DFT results

Q: What does rev-vdW-DF2 give for CHCHCCCH2CHC/Ir(111)?
A: The d(C_ads–Ir_surf), shortest is 1.95 Å and the longest carbon-carbon bond length in the adsorbate is 1.51 Å.

Q: What does rev-vdW-DF2 give for Al/Ir-terminated IrAl(110) with adsorbed CH3CH2CHC?
A: The d(C_ads–Ir_surf), shortest is 2.07 Å, the d(C_ads–Al_surf), shortest is 2.09 Å and the longest carbon-carbon bond length in the adsorbate is 1.53 Å.